First-principles data

crystal	space group	method	result
H-phase Ti<sub>2</sub>AlN	-	r2SCAN	plasma energy in r2SCAN 3.94 eV; resistivity at 300 K of a square wire 8 nm wide in r2SCAN 29.3 μΩ cm; phonon-limited resistivity at 77 K by Ziman's formula 0.96 μΩ cm; rise of the phonon-limited resistivity with temperature at 300 K in r2SCAN 0.46 % per K; Drude lifetime of the electrons at 300 K in r2SCAN 17.5 fs; ratio of the highest to the lowest resistivity by direction in r2SCAN 1.49
LuHgIn	P63mc	r2SCAN	plasma energy in r2SCAN 2.54 eV; resistivity at 300 K of a square wire 8 nm wide in r2SCAN 57.2 μΩ cm; phonon-limited resistivity at 77 K by Ziman's formula in r2SCAN 5.39 μΩ cm; rise of the phonon-limited resistivity with temperature at 300 K in r2SCAN 0.343 % per K; Drude lifetime of the electrons at 300 K in r2SCAN 30.1 fs; ratio of the highest to the lowest resistivity by direction in r2SCAN 3.27
Ti<sub>4</sub>CNH<sub>2</sub>	R-3m	r2SCAN	plasma energy in r2SCAN 3.47 eV; resistivity at 300 K of a square wire 8 nm wide in r2SCAN 59.1 μΩ cm; phonon-limited resistivity at 77 K by Ziman's formula in r2SCAN 4.26 μΩ cm; rise of the phonon-limited resistivity with temperature at 300 K in r2SCAN 0.436 % per K; Drude lifetime of the electrons at 300 K in r2SCAN 9.5 fs; ratio of the highest to the lowest resistivity by direction 1.16
ThNiIn	P-62m	r2SCAN	plasma energy in r2SCAN 2.94 eV; resistivity at 300 K of a square wire 8 nm wide in r2SCAN 52.6 μΩ cm; phonon-limited resistivity at 77 K by Ziman's formula in r2SCAN 11.78 μΩ cm; rise of the phonon-limited resistivity with temperature at 300 K in r2SCAN 0.34 % per K; Drude lifetime of the electrons at 300 K 10.1 fs; ratio of the highest to the lowest resistivity by direction in r2SCAN 1.73
Li<sub>2</sub>Pt<sub>2</sub>H<sub>3</sub>	Cmmm	r2SCAN	plasma energy in r2SCAN 8.06 eV; resistivity at 300 K of a square wire 8 nm wide in r2SCAN 7.0 μΩ cm; phonon-limited resistivity at 77 K by Ziman's formula in r2SCAN 0.41 μΩ cm; rise of the phonon-limited resistivity with temperature at 300 K in r2SCAN 0.566 % per K; Drude lifetime of the electrons at 300 K in r2SCAN 17.7 fs; ratio of the highest to the lowest resistivity by direction 1.91
Ta<sub>2</sub>MoTc	Fm-3m	r2SCAN	plasma energy in r2SCAN 7.09 eV; resistivity at 300 K of a square wire 8 nm wide in r2SCAN 15.6 μΩ cm; phonon-limited resistivity at 77 K by Ziman's formula in r2SCAN 0.65 μΩ cm; rise of the phonon-limited resistivity with temperature at 300 K in r2SCAN 0.38 % per K; Drude lifetime of the electrons at 300 K 18.0 fs; ratio of the highest to the lowest resistivity by direction in r2SCAN 1
CaNi3Zn2	Cmmm	r2SCAN	plasma energy in r2SCAN 3.96 eV; resistivity at 300 K of a square wire 8 nm wide in r2SCAN 24.4 μΩ cm; phonon-limited resistivity at 77 K by Ziman's formula in r2SCAN 1.97 μΩ cm; rise of the phonon-limited resistivity with temperature at 300 K in r2SCAN 0.364 % per K; Drude lifetime of the electrons at 300 K in r2SCAN 24.0 fs; ratio of the highest to the lowest resistivity by direction 1.55
MgRh<sub>2</sub>Ge	Fm-3m	r2SCAN	plasma energy in r2SCAN 4.40 eV; resistivity at 300 K of a square wire 8 nm wide in r2SCAN 45.0 μΩ cm; phonon-limited resistivity at 77 K by Ziman's formula 1.50 μΩ cm; rise of the phonon-limited resistivity with temperature at 300 K in r2SCAN 0.361 % per K; Drude lifetime of the electrons at 300 K in r2SCAN 26.2 fs; ratio of the highest to the lowest resistivity by direction in r2SCAN 1
Lu<sub>3</sub>AlN	Pm-3m	r2SCAN	plasma energy in r2SCAN 3.47 eV; resistivity at 300 K of a square wire 8 nm wide in r2SCAN 57.6 μΩ cm; phonon-limited resistivity at 77 K by Ziman's formula in r2SCAN 4.03 μΩ cm; rise of the phonon-limited resistivity with temperature at 300 K in r2SCAN 0.37 % per K; Drude lifetime of the electrons at 300 K 16.8 fs; ratio of the highest to the lowest resistivity by direction in r2SCAN 1
Th<sub>2</sub>Hg	I4/mcm	r2SCAN	plasma energy in r2SCAN 3.97 eV; resistivity at 300 K of a square wire 8 nm wide in r2SCAN 45.6 μΩ cm; phonon-limited resistivity at 77 K by Ziman's formula in r2SCAN 10.04 μΩ cm; rise of the phonon-limited resistivity with temperature at 300 K in r2SCAN 0.34 % per K; Drude lifetime of the electrons at 300 K 7.1 fs; ratio of the highest to the lowest resistivity by direction in r2SCAN 1.47
B33 HfPt	Cmcm	r2SCAN	plasma energy in r2SCAN 4.06 eV; resistivity at 300 K of a square wire 8 nm wide in r2SCAN 23.2 μΩ cm; phonon-limited resistivity at 77 K by Ziman's formula in r2SCAN 4.09 μΩ cm; rise of the phonon-limited resistivity with temperature at 300 K in r2SCAN 0.35 % per K; Drude lifetime of the electrons at 300 K in r2SCAN 14.9 fs; ratio of the highest to the lowest resistivity by direction 2.04
LaRhAs	I41md	r2SCAN	plasma energy in r2SCAN 3.04 eV; resistivity at 300 K of a square wire 8 nm wide in r2SCAN 85.5 μΩ cm; phonon-limited resistivity at 77 K by Ziman's formula in r2SCAN 16.69 μΩ cm; rise of the phonon-limited resistivity with temperature at 300 K in r2SCAN 0.35 % per K; Drude lifetime of the electrons at 300 K in r2SCAN 6.3 fs; ratio of the highest to the lowest resistivity by direction in r2SCAN 1.59